Calculated properties

As$_2$Cd$_2$Ge$_2$P$_2$PbSn (space group P1) by PET-OMAD-S (machine-learned potential) -> shear modulus (VRH average) 22.15 GPa, Young's modulus (Voigt–Reuss–Hill average) 58.28 GPa, max. Γ phonon freq. (computed cell) 315.9 cm⁻¹, ΔH$_{mix}$ relative to CdSnGePAs (P1) and CdPbGePAs (P1) 1.482 meV/atom, ν (Hill average) 0.316, polycrystalline longitudinal sound velocity 3.605 km s⁻¹
intermetallic Sc$_6$AgAuIn$_4$ (space group I4/mmm) by PET-MAD-S 1.6 (machine-learned potential) (remark: without LO-TO splitting) -> top zone-centre optical mode 230 cm⁻¹
gallium indium aluminum nitride (Ga$_2$In$_2$AlN$_5$) (space group R$\bar{3}$m), on the lattice of Sc2In2AlN5 by r2SCAN (remark: without LO-TO splitting) -> top zone-centre optical mode 618 cm⁻¹
BeCdMgSe$_4$Zn (space group I$\bar{4}$) by PBEsol (remark: without LO-TO splitting) -> top zone-centre optical mode 480 cm⁻¹
CGe$_7$ (space group Pm) by r2SCAN -> E$_{form}$ 0.3 eV/atom
ordered Hf$_{0.5}$Zr$_{1.5}$Pd (space group P4mm) by r2SCAN -> calculated density 9.278 g/cc, average nearest-neighbour interatomic distance 2.888 Å, a 3.317 Å, length of lattice vector c 10.82 Å, average Pd-site bond length (12 nearest neighbors) 3.036 Å
Zn2STe (space group P3m1), +3% uniaxial strain along [0001], other dimensions held by PET-OMat-S (machine-learned potential) -> energy difference ΔE with respect to the unstrained lattice 6.866 meV/atom, uniaxial stress (tension positive) 2.987 GPa
Cu2ZnSiS2Te2 (space group C2), +0.75% biaxial strain in the (001) plane by HSE06 -> calculated bandgap energy 1.8 eV
strontium hexafluorozirconate (space group Fm$\bar{3}$m) by HSE06 -> calculated smallest valence-to-conduction band gap at the same k-point 9.337 eV, shear modulus (VRH average) 18.92 GPa, Young's modulus (Voigt–Reuss–Hill average) 50.35 GPa, ν (Hill average) 0.331
lithium hexafluorosilicate (space group P$\bar{3}$1m) by PBEsol -> lowest ω$_{opt}$(Γ) (< 0 if imaginary) 147.9 cm⁻¹, mean clamped-ion dielectric constant 2.080, n$_{avg}$ (long-wavelength limit, mean over directions) 1.442, birefringence n$_∥$ − n$_⊥$ relative to the optic axis 0.001
lead telluride (Pb$_3$Te$_4$) (space group R$\bar{3}$m) by r²SCAN+SOC (remark: doubtful: it includes the strain energy of another functional's geometry) -> E$_{form}$ -0.2 eV/atom
Y3InAg2 (space group P-3m1) by LDA -> calculated bandgap energy 0.0 eV
Ba$_2$Bi$_2$O$_2$S$_3$ (space group C2/m) by r2SCAN (remark: without LO-TO splitting) -> top zone-centre optical mode 568 cm⁻¹
HP1-silicon disulfide by HSE06+D3 -> a 6.376 Å, cell length b 7.896 Å, length of lattice vector c 5.856 Å, calculated density 2.138 g/cc, average nearest-neighbour interatomic distance 2.123 Å, β angle of the conventional unit cell 103.6 deg; vs experiment: SiS2 (Ibam): density 2 g/cm³
SrPtAs2 (space group P2/m) by HSE06 -> D(E) averaged from about 0.2 eV below to about 0.2 eV above E$_F$ 0.081 states/eV per atom, shear modulus (VRH average) 31.88 GPa, Young's modulus (Voigt–Reuss–Hill average) 81.89 GPa, ν (Hill average) 0.284, polycrystalline longitudinal sound velocity 3.733 km s⁻¹, aggregate shear-wave velocity V$_S$ 2.049 km s⁻¹
tantalum aluminum carbide (Ta$_2$AlC) (space group R$\bar{3}$m) by vdW-DF -> D(E) averaged from about 0.2 eV below to about 0.2 eV above E$_F$ 0.673 states/eV per atom, ⟨v$_F$⟩ 3.999 10⁵ m/s
Mg2NiPd (space group Fm-3m), on the lattice of Mg2NiCu by LDA -> total magnetic moment per atom 0.0 μB/atom
Al3NO3 (space group R-3m) by PBEsol (remark: without LO-TO splitting) -> top zone-centre optical mode 857 cm⁻¹
Ga3Al2P3Sb2 (space group Imm2), -3% biaxial strain in the (001) plane by PBEsol (remark: without LO-TO splitting) -> top zone-centre optical mode 425 cm⁻¹
barium palladium oxide (BaPdO$_3$) (space group P6$_3$/mmc) by WC -> E$_{form}$ -1.7 eV/atom
cadmium lead gallium oxide (CdPb$_3$Ga$_4$O$_{10}$) (space group P1) by PBEsol -> atomic volume 15 Å³/atom
intermetallic TiCrNiAl (space group F$\bar{4}$3m), -2.4% uniaxial strain along [001] by WC -> total magnetic moment per atom 0.4 μB/atom
scandium zinc germanide (Sc$_2$Zn$_3$Ge) (space group R$\bar{3}$m) by PBEsol -> atomic volume 16 Å³/atom
strontium mercury silicide (SrHgSi) (space group P6$_3$/mmc) by PBEsol -> lowest ω$_{opt}$(Γ) (< 0 if imaginary) 49.18 cm⁻¹